A full inhibitor layer of (diethylamino)trimethylsilane (bound by SiMe3(NEt2) + H* → SiC3H9* + C4H11N) on a-Al$_{2}$O$_{3}$ slab with 7.2 surface OH per nm² (1.11 nm² cell, 2.7 molecules per nm²) was studied in r2SCAN+rVV10 (remark: one patch of a glass that a learned potential made; the slab has a lower form; this layer may not form), where its HOMO level of the slab relative to vacuum equals -6.38 eV and its E$_{CBM}$ − E$_{vac}$ of the slab equals -2.15 eV.
Within LAK on r2SCAN geometries, an O atom (bonded to 1 In, 1 Ga and 2 Zn at 1.92 to 2.14 Å) in reduced-density amorphous InGaZnO$_{4}$ (ρ = 4.75 g cm⁻³) (defect-free, quenched sample 7) (remark: such values missed their lab check; a learned potential made the glass) is found to have a ¹⁷O NMR quadrupolar coupling parameter C_Q of -2.16 MHz.
One H2O molecule in amorphous Si$_{28}$B$_{6}$P$_{4}$O$_{75}$ (BPSG, 3 B : 2 P : 14 Si) (at one cell's lowest site, centred 1.93 Å from the nearest atom of the undisturbed glass, closest contact H to O 1.36 Å, at rest) was studied in r2SCAN+rVV10 (remark: the glass is a bond-switching model), where its q$_{Bader}$(molecule) equals -0.03 e, its r$_{max}$ (longest bond in the molecule) equals 1.046 Å, its Δr$_{max}$ of the host atoms equals 0.31 Å and its strain energy stored in the glass equals 1.36 eV.
Within DFT (PBEsol), the Al vacancy on Al-terminated L10 TiAl(100) (ideal cut, lowest-energy termination) (remark: not checked against measurements) is found to have an E$_{f}$,eff (300 °C, stoichiometric bulk reference) of 0.99 eV.
The band of the bend of CH bonded to two C and Hf (mixed with the C-C stretch of CH bonded to two C and Hf; the highest in wavenumber of 5 such; 2 modes per cell) at the reacting site before the step O-Hf(C5H5)(NMe2)2* → O-HfH(C5H5)(NMe2)* + MeN=CH2 (earlier: HfCp(NMe2)3 binds at O-H and loses NMe2 as HNMe2) on α-cristobalite SiO$_{2}$(101) surface with 4.9 single silanol groups per nm² (1.6 nm² cell) was studied in r2SCAN+rVV10 (remark: such values missed their lab check in r2SCAN+rVV10), where its harmonic frequency ω of the band's lowest-frequency mode equals 1462 cm^-1 and its maximum harmonic wavenumber among the band's modes equals 1469 cm^-1.
An In atom (bonded to 5 O at 2.09 to 2.17 Å) (the lower in coupling of 2 such) in amorphous In$_{2}$O$_{3}$ (defect-free, quenched sample 3) was studied in DFT (r2SCAN) (remark: such values missed their lab check, which had only other elements; a learned potential made the glass), where its QCC C_Q for In-115 equals 122 MHz and its asymmetry parameter η of the electric field gradient tensor equals 0.57.
the surface reaction Ti(HN(CH$_{3}$)$_{2}$)(NH$_{2}$)(ads) → Ti(NH$_{2}$)(ads) + HN(CH$_{3}$)$_{2}$(ads) on TiN(100) with mixed N/Ti termination was studied in RPBE//rev-vdW-DF2 (remark: this method puts whole depositions too far uphill), where its reaction energy E$_{rxn}$, non-interacting separate adsorbates equals 0.54 eV.
an O vacancy near the interface of monoclinic HfO$_{2}$(001) on amorphous SiO$_{2}$ (2.2 Å into the amorphous SiO2 from interface 1, total charge +1, reaction: among the atoms of Si-H-Si, a step that breaks Hf-O, Hf-O, Si-O, Si-O and Si-H and forms Si-Si and O-H) was studied in HISS (remark: one path at one site in one model; a more direct path may be much lower; may include a change elsewhere in the stack; the products have a lower arrangement; not checked against measurements), where its activation energy for the reverse reaction, E$_{a}$,r equals 1.40 eV.
Interstitial Sn diffusion in ZnO (path: the lowest for long-range travel within one plane, charge +2) was studied in DFT (PBEsol) (remark: not checked against measurements), where its E$_{m}$ equals 0.92 eV.
Within r2SCAN+rVV10, a gain peak (mostly the symmetric C-H stretch of CH3 bonded to N) in the infrared difference spectrum (after less before, reacting groups only, field normal to the surface, 20 cm-1 line width) of the step SiMe3(NMe2) → SiMe3* + NMe2* on adsorbate-free monoclinic HfO$_{2}$($\bar{1}$11) (1.3 nm² cell) (remark: such values missed their lab check in r2SCAN+rVV10; the product may have lower forms) is found to have a vibrational frequency in the harmonic approximation of 2942 cm^-1.
gaseous InCl2(NHtBu) (name: (tert-butylamido)dichloroindium) was studied in PBE0-D3(BJ)//ωB97X-D3(BJ) (remark: not checked against measurements; the ion is at best metastable), where its adiabatic ionization energy equals 8.18 eV.
wurtzite AlN with Gd on 8.33% of the cation sites ((0001) film at -3% biaxial strain, one quasi-random Al44Gd4N48 cell, uniform polarization reversal through the layered hexagonal structure) was studied in DFT (PBEsol), where its spontaneous polarisation along c, taken as half the switched charge equals 141.8 μC/cm².
Within DFT (PBEsol), the band of the Si-H stretch of SiH bonded to Ge and two Si (one mode per cell) at the reacting site before the step SiH2Cl* → SiH* + HCl(g) (at two bonded surface atoms (Ge-SiH2Cl and Ge-H)) on H/Si(110) (H-capped everywhere but the reacting site) (1.3 nm² cell) (remark: not checked against measurements; rough, from few k-points) is found to have an infrared band strength per cell, summed over the two in-plane axes of 57 km/mol.
Within harmonic transition-state theory on optB88-vdW//rev-vdW-DF2, the reaction CHCHCHCCCHO* → CHCHCHCCCO* + H* on Ru(10-11) (remark: the same calculation in rev-vdW-DF2 missed its lab check on barriers) is found to have a log10(k$_{f}$/s⁻¹) at 200 °C of 3.3, a log10(k$_{f}$/s⁻¹) at 300 °C of 5.2, a log10(k$_{f}$/s⁻¹) at 400 °C of 6.5 and a log₁₀(k_−1/s⁻¹), reverse step, per site with θ = 1 for each reacting adsorbate, T = 300 °C of 5.8.
Within scalar-relativistic r2SCAN, an isolated pair of neutral Tc and Pb atoms (lowest electronic state found, positive if the Pb end is positive) is found to have a net electric dipole at a pair distance of 0.9 Å of -0.74 D, a net electric dipole at a pair distance of 1 Å of -1.13 D, a net electric dipole at a pair distance of 1.1 Å of -1.40 D, a net electric dipole at a pair distance of 1.2 Å of -1.11 D, a net electric dipole at a pair distance of 1.3 Å of -0.78 D and a net electric dipole at a pair distance of 1.4 Å of -0.72 D.
the gas-phase EI fragmentation SiHFClI + e⁻ → [SiFClI]⁺ + H + 2e⁻ was studied in ωB97M-V//ωB97X-D3(BJ) (remark: not checked against measurements), where its 0 K thermochemical threshold energy equals 11.63 eV.